Computed values

Calculations on an Ir substitutional on In (IrIn) in corundum-type In2S3 (1 in every 12 substituted) with BLYP (remark: doubtful: it includes the strain energy of another functional's geometry) yield a ΔE_sub of 0.75 eV. Calculations on Ti substituting for Hf (next to 5 Hf, 4 Rh and 4 Zr) in Hf3ZrRh2 (P4mm) (1 in 12) with HSE06 yield a ΔE_sub of 0.16 eV. With r2SCAN, we obtain for a neutral Ag vacancy (VAg) (site 1 of 3) in BiAg5Sc6 (Immm, orthorhombic) (24-atom simulation cell) a near-Fermi-level density of states (DOS, window half-width ≈ 0.4 eV) of 0.918 states/eV per atom. With PBEsol, we obtain for B3NPAs(010) (Cm, monoclinic) (t_film = 7.4 Å) an E_vac − E_VBM of 5.50 eV. Calculations on Sn3GeSi9C (Cm) with PBEsol yield an arithmetic mean of the Voigt and Reuss shear moduli of 48.83 GPa, a Young's modulus (Voigt–Reuss–Hill average) of 121.3 GPa, an ω_max(Γ) of the simulation cell of 690.7 cm⁻¹, an excess enthalpy over a mechanical mixture of Cm Ge4Si9C and Cm Sn4Si9C of 7.550 meV atom⁻¹, a polycrystalline Poisson's ratio ν (Hill average) of 0.243 and an aggregate compressional wave velocity V_P of 6.035 km s⁻¹. With r2SCAN+D3(BJ), we obtain for a neutral O interstitial defect (O_{i}) in SnTi2HfS8 (P3m1, trigonal) (relative to the pure elements, supercell of 36 atoms) (remark: doubtful: it includes the strain energy of another functional's geometry) a defect formation energy of -1.01 eV. With HSE06, we obtain for HgBe3S4 (P-43m, cubic) a K_0 of 87 GPa. Calculations on Zr substituting for Ti in Mg2TiIr5B2 (P4/mbm) (1 in 4) with r2SCAN+SOC (remark: doubtful) yield a near-Fermi-level density of states (DOS, window half-width ≈ 0.4 eV) of 0.218 states/eV per atom. With MACE-MPA-0 (machine-learned potential), we obtain for the (100) surface of SnGe2 (I-4m2) (4.2 Å film, hydrogen-capped) a surface energy referenced to the bulk and molecular H2 of 0.321 J/m2. With SevenNet-0 (machine-learned potential), we obtain for IrMn3Ti2Hf2 (Pmmm, orthorhombic) a formation enthalpy of -0.44 eV per atom. With r2SCAN, we obtain for CaAu2Al (Pnma) a unit-cell parameter a of 7.512 Å, a unit cell dimension b of 7.101 Å, a lattice parameter c of 6.131 Å, a density ρ of 9.363 g/cc, a mean NN distance of 2.713 Å and a smallest interatomic separation of 2.586 Å. With WC, we obtain for the (100) surface of La3Cu (Pnma) (10.5 Å film) a near-Fermi-level density of states (DOS, window half-width ≈ 0.2 eV) of 1.368 states/eV per atom. Calculations on Al2PdFe2B2(100) (Cmmm, orthorhombic) (t_film = 7.2 Å) with r2SCAN+rVV10 yield a near-Fermi-level density of states (DOS, window half-width ≈ 0.2 eV) of 0.407 states/eV per atom, an electron spin polarization in an energy window around E_F of -31.72 % and a highest spin magnetic moment among all atomic sites of 2.156 Bohr magnetons. With r2SCAN, we obtain for a neutral Ca-on-Bi antisite defect (CaBi) (site 2 of 2) in RuBi2CaO6 (R3, rhombohedral) (30-atom simulation cell) an average displacement of first-nearest-neighbor atoms away from the defect site of 0.028 Å and a largest displacement of a host atom of 0.092 Å. With PET-OMat-S+D3(BJ) (machine-learned potential), we obtain for ScSb3Se4Te2 (Cm, monoclinic) a K_0 of 37 GPa. Calculations on a neutral Mg vacancy (VMg) in Ga5Ag2Mg (Pbam, orthorhombic) (relative to the pure elements, supercell of 32 atoms) with MACE-MPA-0 (machine-learned potential) yield a defect formation energy of 0.55 eV.